compound, system, functional, new S-In bond length in the product [Å], new H-Sb bond length in the product [Å]
clean InSb(110), "reaction H2S(g) → SH* + H* (dissociative adsorption; SH goes to the In atom and H to the Sb atom) at two bonded surface atoms (bare In and bare Sb), 1.80 nm² cell", r2SCAN+rVV10, 2.43, 1.75